Sn3Ge7 in R3m / PET-OMat-S (machine-learned potential) / Hill-averaged shear modulus G$_H$: 26.95 GPa / isotropic Young's modulus in the Voigt–Reuss–Hill (VRH) scheme: 67.82 GPa / C$_{11}$: 83.42 GPa / C$_{12}$: 27.28 GPa / C$_{13}$: 26.01 GPa / C$_{33}$: 95.97 GPa
CGe$_2$Sn$_3$ in P3m1, no. 156 / LDA / Hill-averaged shear modulus G$_H$: 41.77 GPa / isotropic Young's modulus in the Voigt–Reuss–Hill (VRH) scheme: 104.5 GPa / C$_{11}$: 124.2 GPa / C$_{12}$: 43.86 GPa / C$_{13}$: 33.72 GPa / C$_{33}$: 158.6 GPa
Ge$_2$K$_2$PSb in P3m1, no. 156 / PBE (remark: doubtful) / Hill-averaged shear modulus G$_H$: 8.86 GPa / isotropic Young's modulus in the Voigt–Reuss–Hill (VRH) scheme: 24.10 GPa / C$_{11}$: 42.56 GPa / C$_{12}$: 32.53 GPa / C$_{13}$: 16.48 GPa / C$_{33}$: 44.02 GPa
NaCl-type cadmium monosulfide / MACE-MPA-0 (machine-learned potential) / Hill-averaged shear modulus G$_H$: 30.65 GPa / isotropic Young's modulus in the Voigt–Reuss–Hill (VRH) scheme: 80.40 GPa / C$_{11}$: 113.3 GPa / C$_{12}$: 50.07 GPa / C$_{44}$: 30.01 GPa / ν$_{VRH}$: 0.312; vs experiment: CdS (P63mc): Poisson's ratio = 0.38; CdS (hexagonal, P63mc): shear modulus = 15 GPa (293 K, polycrystal average from single-crystal data), Young's modulus = 42 GPa (polycrystal, 293 K)